- m-Hf0.5Zr0.5O2 (011) slab in vacuum (P21/c, 8 cation layers), Hf/Zr alternating plane by plane, after adsorption of 3 H2O per side per 38 Å² cell: r²SCAN+rVV10 (remark: not checked against measurements) relative energy ΔE taking the bulk m-phase (P21/c) and isolated H2O at 0 K as zero -55.0 meV per cation
- a free-standing (011) film of 8 cation layers cut from monoclinic (P21/c) ZrO2, with 3 H2O taken up on each face per 38 Å² cell: PBEsol on r²SCAN+rVV10 geometries (remark: not checked against measurements) relative energy ΔE taking the bulk m-phase (P21/c) and isolated H2O at 0 K as zero -75.4 meV per cation
- a free-standing (100) film of 8 cation layers cut from tetragonal (P42/nmc) HfO2, indexed on a 3.6 × 3.6 × 5.2 Å cell, with 1 H2O taken up on each face per 37 Å² cell: one-shot HSE06 on r²SCAN+rVV10 orbitals and geometries (remark: not checked against measurements; it may have no barrier to the lower form; only metastable) relative energy ΔE taking the bulk m-phase (P21/c) and isolated H2O at 0 K as zero 336.8 meV per cation